{"formula": "ZnHg4SeTe4", "sg": "No. 44", "xc": "SOGGA", "atomic volume [Å3/atom]": 31.6}